DFT results

When a two-dimensional structure of ordered Hf0.6Ti0.4Se2 is calculated with DFT (r2SCAN), the EA is 5.38 eV.